Formula & Space group & Theory & Remark & Mixing energy relative to Cs$_{2}$SeF$_{2}$Cl$_{4}$ and Cs$_{2}$SeF$_{2}$Br$_{4}$ in the I4/mmm structure [meV/atom] \\
\hline
Cs$_{2}$SeF$_{2}$Br$_{3}$Cl & Fmm2, no. 42 & hybrid DFT (HSE06) & doubtful: it includes the strain energy of another functional's geometry & 2.088 \\